Within rev-vdW-DF2//r²SCAN+rVV10, the etch step *Ru + *OH + HCl(g) → *Ru-Cl + H2O(g) (HCl turning OH into H2O; once the site has reacted with 1 HCl) on clean RuO2(110) (surface area of 1.18 nm² per cell) (remark: not checked against measurements; its electronic state is in doubt; r2SCAN+rVV10's magnetism here may be an artefact) is found to have an overall reaction energy, separated reactants to separated products of 0.75 eV, a ΔE (separated reactants → separated products, best site) of -0.24 eV and an energy change from the separated reactants to the products as adsorbed, desorption not included of -1.48 eV. Within HSE06 at r²SCAN's lattice, a complex of a N substitutional on O and a C substitutional on O (N_O–C_O) in ordered Hf0.5Zr0.5O2 in No. 7 (polar orthorhombic phase, Hf and Zr in alternate (001) planes, charge +3, at a 4-fold site of O and a 3-fold site of O, C1 symmetry, local vibrational mode: the 2nd highest of 3, mainly a stretch of O-C) (remark: its lab check passed, but had no case like this; the structure may be metastable in r2SCAN) is found to have a harmonic frequency ω of 1131 cm⁻¹. H atom transfer from adsorbed CH3NC(CH3)NCH2 to the Al-terminated NiAl(100) surface, leaving CH3NC(CH3)NCH* was studied in RPBE//rev-vdW-DF2, where its activation barrier relative to the adsorbed reactant equals 1.33 eV and its apparent activation energy relative to the gas-phase reactant equals -1.68 eV. Within r²SCAN+rVV10//rev-vdW-DF2, bond scission in adsorbed CH3NC(CH3)N yielding CH3CNCH3* + N* on the Ni/Si termination of NiSi(010) (Miller indices for b < a < c) (remark: not checked against measurements) is found to have a reaction energy with each species adsorbed separately of -0.55 eV. an isolated slab with 6 metal-atom layers built from bulk ferroelectric Pca21 Hf0.5Zr0.5O2 in the (001) orientation (polar along c, Hf and Zr alternating plane by plane, 1×2 supercell, 2 OH⁻ added to the positive end and 2 H⁺ added to the negative end of the polarization, 1 Mg replacing Hf and 1 missing O per 53 Å² cell, dopants placed in the outermost cation layer at the negative end) was studied in LDA on r²SCAN+rVV10 geometries (remark: not checked against measurements; includes a lasting rearrangement of the host), where its E_sol(Mg), rock-salt MgO consumed, monoclinic HfO2 released equals -0.274 eV per Mg. An O atom (of a hydroxyl; neighbours Zn at 1.99 Å (which has 4 O), Zn at 2.03 Å (4 O), Zn at 2.12 Å (6 O); H at 0.986 Å; 0.99 Å from the defect) at interstitial H (charge +1; as a hydroxyl; nearest metals Zn at 2.3 Å, Zn at 2.4 Å, In at 2.5 Å, Zn at 2.5 Å and Zn at 2.6 Å) in non-crystalline In-Zn oxide of metal composition In:Zn = 1:2 was studied in r²SCAN (remark: not checked against measurements; a learned potential made the glass; without the cell's charged background, about 0.2 eV higher per unit of positive charge; with the core hole its sign may differ), where its initial-state O 1s core-level binding energy shift relative to the O average in the defect-free film equals 0.62 eV and its initial-state contribution to the O 1s binding energy shift, referenced to the same atom with no defect present equals 1.11 eV. La-for-Hf substitution at the (010)-plane 180° ferroelectric domain wall in o-phase (Pca2_1) HfO2 (with the tetragonal pattern reversed and the polar layers in register, which is locally Pbca, at +1% biaxial strain across the polar axis, charge -1, defect at (0, 0, 0) of the non-polar parent's cell, one defect per 53 Å² of wall, wall moving with oxygen crossing the cation plane) was studied in LDA on r²SCAN+rVV10 geometries (remark: not checked against measurements; uncorrected for its images' field, which can attract the wall), where its activation energy for the domain wall to step through the defect (easier direction) equals 0.796 eV, its activation energy of the single wall step that crosses the defect, taken in the harder direction equals 0.881 eV, its highest overall energy barrier for domain-wall motion past the defect in the easier direction equals 0.971 eV and its highest overall energy barrier for domain-wall motion past the defect in the harder direction equals 1.047 eV. Within r²SCAN, an In atom (bonded to 5 O; 3.00 Å from the defect) at an O vacancy holding two H (charge +2; as one H on metal and a hydroxyl; the missing O was bonded to 2 In and 1 Ga; nearest metals Ga at 1.8 Å, In at 2.3 Å, In at 2.9 Å, In at 3.7 Å and Ga at 3.7 Å) in non-crystalline In-Ga oxide of metal composition In:Ga = 1:1 (remark: such values missed their lab check, which had only other elements; a learned potential made the glass) is found to have a ¹¹⁵In NMR quadrupolar coupling parameter C_Q of -190 MHz and an EFG asymmetry parameter η of 0.60. a regular Si-O bond near the interface of HfO2/SiO2 on Si(110) (1.0 Å into the amorphous SiO2 from interface 1, the upper (110) face of Si against SiO2, total charge 0, reaction: among the atoms of Si-O + HF, a step that breaks O-H and F-H and forms O-H, Si-F, O-Hf and Si-F) was studied in HSE06 + transition-state theory with a kT/h prefactor (remark: one path at one site in one model; a more direct path may be much lower; an end point may not be fully relaxed; not checked against measurements), where its log10 of the ZPE-corrected forward rate constant in s⁻¹ at 125 °C equals 2.0, its log10 of the ZPE-corrected forward rate constant in s⁻¹ at 400 °C equals 6.7, its log10(k_reverse [s⁻¹]) at 125 °C, incl. ZPE equals 9.1 and its log10(k_reverse [s⁻¹]) at 400 °C, incl. ZPE equals 10.9. Within r²SCAN, an O atom (bonded to 3 In and 1 Zn; 3.68 Å from the defect) at an O vacancy holding one H (charge +1; as H on metal; the missing O was bonded to 3 In; nearest metals In at 2.1 Å, In at 2.2 Å, In at 2.5 Å, Zn at 3.1 Å and Zn at 3.1 Å) in non-crystalline In-Zn oxide of metal composition In:Zn = 2:1 (remark: such values missed their lab check; a learned potential made the glass) is found to have a ¹⁷O quadrupolar coupling constant C_Q of 3.82 MHz and an EFG asymmetry parameter η of 0.70. Nb_3 cluster on monolayer MoTe2 (lowest in energy among the flat-lying isomers) was studied in r²SCAN+rVV10, where its shortest Nb-Nb distance in the cluster equals 2.48 Å, its shortest distance to a surface Te atom equals 2.69 Å, its net Bader charge of the cluster equals 1.39 e, its net spin magnetisation of the cluster by Hirshfeld partitioning equals 0.9 μ_B and its E_adh, frozen free-cluster reference (positive = bound) equals 4.02 eV. Interstitial Ni at the threading screw (c-type) dislocation in AlN in P63mc (Burgers vector [0001], line along [0001], lowest core structure found, one defect per 10.0 Å of line) was studied in r²SCAN (remark: this method missed its lab check in Si), where its defect–dislocation interaction energy, attraction counted as positive, Fermi energy 1.18 eV above the valence band edge equals 5.38 eV and its defect–dislocation interaction energy, attraction counted as positive, Fermi energy 3.33 eV above the valence band edge equals 6.35 eV. a Si vacancy with added 3 H near the interface of Si4O5N2 on Si(001) (1.0 Å into the Si from interface 1) was studied in HSE (remark: one site in one model; its depth differs with its charge), where its total spin magnetization in charge state +3 equals 0.00 μ_B. Within HSE, a vanadium substitutional on Al in sapphire (Al2O3) (charge +1, spin 1/2, about C1 symmetry, nucleus: V with 6 O at 1.80 to 2.00 Å, part of the defect and with the most spin) (remark: transition-metal guests' couplings missed their lab check; the orbital term is left out, and may be large) is found to have an isotropic ⁵¹V hyperfine coupling constant of -121 MHz and a ⁵¹V anisotropic hyperfine coupling constant b (A_∥ = A_iso + 2b) of -112 MHz. The band of the O-H stretch of weakly hydrogen-bonded OH bonded to Ga (one mode per cell) at the reacting site after the step O-HfCl3* + H2O → O-HfCl2(OH)* + HCl (earlier: HfCl4 binds at O-H and loses Cl as HCl) on InGaZnO4 (amorphous, surface OH: 6.9 nm⁻²) (in-plane cell area of 1.2 nm²) was studied in rev-vdW-DF2 (remark: not checked against measurements; one small patch, and a learned potential made the glass; other bonds also changed, which the equation doesn't show; the product may have lower forms), where its per-cell infrared absorption intensity for light polarized normal to the surface equals 22 km/mol. the reaction Zr(cyclo[C(CH3)CHCCHCH])(CH3O)(MeCp)(CH3)* → Zr(CH3O)(MeCp)(CH3)* + cyclo[C(CH3)CHCCHCH]* on Al-terminated D023-ZrAl3(110) was studied in optB88-vdW//rev-vdW-DF2 (remark: the same calculation in rev-vdW-DF2 missed its lab check), where its activation barrier relative to the adsorbed reactant equals 0.56 eV. Within r²SCAN, a knocked-on phosphorus atom in InP in No. 216 (PKA coordinated by 4 In, 144-atom supercell, 0 K, recoil direction [0.17 -1 0.01], 48° from the direction to a bonded neighbor, impact parameter 1.7 Å with the In atom 4.6 Å ahead, single trajectory, PKA energy 15.7 eV) (remark: not checked against measurements) is found to have a stored defect energy after relaxation of 4.98 eV. Within rev-vdW-DF2, the surface reaction CC(O)O_ads → CO2_ads + C_ads over Rh(100) (remark: this method missed its lab check) is found to have an activation barrier relative to the adsorbed reactant of 0.37 eV. The band of the C-C stretch of CH3 bonded to C (one mode per cell) at the reacting site before the step Et* + H* → C2H6 (earlier: C2H6 dissociates at a bond to H) on Ru(0001) with no preadsorbed species (in-plane cell area of 1.0 nm²) was studied in r²SCAN+rVV10 (remark: such values missed their lab check in r2SCAN+rVV10), where its harmonic frequency ω equals 975 cm⁻¹. polar orthorhombic (Pca21) ZrO2 with La on 12.5% of the cation sites and Mo on 6.25% of the cation sites (stress-free, one quasi-random Zr26La4Mo2O64 cell) was studied in GGA-PBEsol, where its mean static relative permittivity at constant strain equals 31.4, its ε_a at fixed strain (static, long axis) equals 24.3, its ε_b at fixed strain (static) equals 35.1 and its static dielectric tensor component ε_33 at fixed strain, with 3 along the polar axis c equals 34.8. Within HSE06 on r²SCAN geometries, crystalline germanium (Fd-3m) with 6.8×10²⁰ cm⁻³ of vanadium impurities occupying 1.56% of the lattice sites (regularly spaced neutral dopants, constrained to the pristine r2SCAN cell, no SO coupling, CBM assigned to the L point) (remark: not checked against measurements) is found to have a mean energy of the fourth-lowest majority-spin V d level in the conduction band (above the valence band edge) of 1.69 eV, a bottom of the fourth-lowest majority-spin V d level in the conduction band (above the valence band edge) of 1.69 eV, a top of the fourth-lowest majority-spin V d level in the conduction band (above the valence band edge) of 1.69 eV, a filling of the fourth-lowest majority-spin V d level in the conduction band of 0.0 % and a share on V of the fourth-lowest majority-spin V d level in the conduction band of 30 %. the 2H polytype of MoS2 (P63/mmc) with oxygen replacing 6.25% of the sulfur (2.3×10²¹ dopant atoms per cm³) (bulk layered material, ordered neutral dopants, lattice constants fixed at pristine r2SCAN+rVV10 values, SOC neglected) was studied in r²SCAN on r²SCAN+rVV10 geometries (remark: not checked against measurements), where its computed energy gap of the pure host crystal equals 1.030 eV. SiH2I adsorbed on Si-terminated tetragonal MoSi2(112) precovered with 3.6 (Cp) per nm² (in-plane cell area 1.65 nm²) was studied in r²SCAN+rVV10//rev-vdW-DF2 (remark: the same calculation in rev-vdW-DF2 missed its lab check on clean surfaces; the layer rearranges into a higher form than its reference, and a lower one may exist; the search may have missed a lower arrangement of the layer; the clean surface's cell may differ in width), where its adsorption energy penalty vs. the clean surface (positive = weaker binding) equals 1.06 eV. one H2O molecule on free-standing monolayer h-BN with a triangular 16-atom hole (ten B and six N) whose 12 rim atoms are replaced by O (the relaxed defect's two sides differ, and one is called the upper, in its physisorption well on the upper side) was studied in r²SCAN+rVV10, where its height of its centre of mass above the sheet's mid-plane equals 2.03 Å, its in-plane c.m. offset from the middle of the defect equals 3.41 Å, its angle between the line from the molecule's O to the mean of its H and the normal that points away from the sheet equals 155 degrees, its net Bader charge on the molecule equals -0.01 e, its minimum distance between H of the molecule and O of the sheet equals 2.19 Å and its r_max(O–H) of the molecule equals 0.970 Å.